Calculated properties

ωB97M-V/SMD//B3LYP-D4 predicts that the first transition state in the aqueous cleavage of the Nb-N bond of NbO(OH)2-NHNbO(OH)2 (a cluster model of the oxidised surface of a nitride of Nb) by F⁻ (3 further explicit waters, etchant at 1 mol/L, a path on which the metal first binds the new group; at this point: Nb-F forms) has a Wiberg index of the developing Nb···F bond of 0.08.